DFT results

compound & space group & system & method & remark & surface energy [J/m²] & expt. \\
\hline
wurtzite CdS(10$\bar{1}$0) surface & P6$_3$mc & 7.2 Å film & SevenNet-l3i5+D3(BJ) (machine-learned potential) & - & 0.5 & - \\
Cs$_3$BrI$_2$(100) surface & Cmmm & 12.6 Å film & MACE-MPA-0+D3(BJ) (machine-learned potential) & - & 0.2 & - \\
ZrO2 & P42/nmc & (100) surface, 14.3 Å film & MACE-MPA-0 (machine-learned potential) & - & 0.8 & ZrO2 (tetragonal, P42/nmc): mean surface energy 0.9 J/m² (powder, nanostructure, surface enthalpy, nanocrystalline, area from XRD crystallite size, oxide melt solution calorimetry) \\
orthorhombic FeB$_4$(010) surface & - & 10.5 Å film & DFT (LDA) & doubtful: it includes the strain energy of another functional's geometry & 4.1 & - \\
Cd3SSe2 & Imm2 & (010) surface, 12.7 Å film & DFT (PBE) & - & 0.3 & - \\
cubic TaC(001) surface & - & 11.2 Å film & PET-MAD-S 1.6 (machine-learned potential) & - & 1.5 & TaC (phase not stated): mean surface energy 1.29 J/m² (1373 K) \\
α-quartz-type BeF$_2$(0001) surface & - & 8.7 Å film & DFT (PBE) & doubtful: it includes the strain energy of another functional's geometry & 1.1 & - \\
IrPd$_2$NiGe$_2$(001) surface & P$\bar{4}$m2 & 12.9 Å film & DFT (LDA) & doubtful: it includes the strain energy of another functional's geometry & 1.6 & - \\
Zr$_2$CoP(010) surface & P2$_1$/m & 7.3 Å film & DFT (LDA) & doubtful: it includes the strain energy of another functional's geometry & 2.3 & - \\
Fe$_2$Ni(10$\bar{1}$0) surface & P$\bar{3}$m1 & 3.5 Å film & DFT (PBEsol) & doubtful: it includes the strain energy of another functional's geometry & 2.6 & - \\
chalcopyrite CuInS2 & I-42d & (110) surface, 7.9 Å film & SevenNet-l3i5+D3(BJ) (machine-learned potential) & - & 0.7 & - \\
Co$_2$AgCu$_4$(100) surface & C2/m & 10.5 Å film & DFT (r2SCAN) & doubtful: it includes the strain energy of another functional's geometry & 2.0 & - \\
rock-salt KF(110) surface & - & 9.4 Å film & PW91 & doubtful: it includes the strain energy of another functional's geometry & 0.4 & - \\
Fe$_3$CoPtNi(11$\bar{2}$0) surface & P3m1 & 6.0 Å film & EAM (force field) & - & 2.1 & - \\
rock-salt LiCl(110) surface & - & 14.3 Å film & DFT (PBE) & doubtful: it includes the strain energy of another functional's geometry & 0.3 & - \\
Cu3Au-type VPt$_3$(111) surface & - & 4.5 Å film & MEAM (force field) & - & 2.0 & - \\
hcp Pb(0001) surface & - & 14.6 Å film & LDA (VWN) & doubtful: it includes the strain energy of another functional's geometry & 0.5 & Pb (Fm-3m): mean surface energy 0.56 J/m² (generally measured just below the melting point) \\
zinc-blende AlP(110) surface & - & 17.4 Å film & PBE+D3(BJ) & doubtful: it includes the strain energy of another functional's geometry & 1.2 & - \\
GaPSe$_4$(100) surface & I$\bar{4}$ & 9.0 Å film & PET-OMat-S (machine-learned potential) & - & 0.2 & - \\
SrNi$_2$As$_2$(101) surface & I4/mmm & 7.7 Å film & DFT (PBE) & - & 0.7 & - \\
CoAl & R-3m & (11-20) surface, 9.4 Å film & DFT (PBEsol) & - & 2.1 & - \\
GaAl$_2$Sb$_3$(11$\bar{2}$0) surface & P3m1 & 8.8 Å film & PET-OMAD-S (machine-learned potential) & - & 0.6 & - \\
WGeSi(100) surface & I4mm & 8.1 Å film & PET-OMat-S (machine-learned potential) & - & 2.2 & - \\
dhcp Al(0001) surface & P6$_3$/mmc & 7.1 Å film & PBEsol+D3(BJ) & - & 1.4 & Al (Fm-3m): mean surface energy 1.14 J/m² (in ultra high vacuum or helium) \\